First-principles data

When RbKMn<sub>2</sub>F<sub>6</sub> [I-42m] is calculated with RPA@r²SCAN (remark: not the ground state; doubtful: it includes the strain energy of another functional's geometry), the ΔE<sub>f</sub> is -3.01 eV per atom.
We ran r2SCAN meta-GGA on ordered Hg<sub>0.6</sub>Zn<sub>0.4</sub>Te [C2] and found that its hole eff. mass (directional harmonic avg.) is 0.082 m0.
We ran r²SCAN+rVV10 on Ti<sub>3</sub>Co<sub>4</sub>Al [Fmmm] and found that its magnetization M is 0.37 μB per atom.
We ran r2SCAN meta-GGA on manganese incorporated on the cobalt sublattice in Co<sub>2</sub>Al<sub>3</sub> [I4/mmm] (site fraction 1/10) and found that its substitutional energy is 0.89 eV.